Calculated properties

A (110)-oriented surface of AgPdSr<sub>2</sub> [Fm-3m] (5.3 Å thick film) was studied in mTASK (remark: doubtful), where its DOS near E<sub>F</sub> (about ±0.2 eV) equals 0.486 states/eV per atom.
The (110) surface of MgYPd2 [P4/mmm] (9.5 Å film) was studied in DFT-PBEsol, where its DOS near E<sub>F</sub> (about ±0.2 eV) equals 0.423 states/eV per atom.
Within DFT (LDA), Mn2Ni4Zn3 [C2/m] is found to have a DOS near E<sub>F</sub> (about ±0.2 eV) of 0.519 states/eV per atom, a spin polarisation of the electronic states near the Fermi level of 10.89 % and a max. atomic spin moment m<sub>s</sub> of 2.968 μB.
Within MGGAC, a (010)-oriented surface of Ag<sub>2</sub>S<sub>3</sub>Sb [Imm2] (11.8 Å thick film) (remark: doubtful: the cell's symmetry or starting geometry may have kept it from a lower structure) is found to have a DOS near E<sub>F</sub> (about ±0.2 eV) of 0.146 states/eV per atom.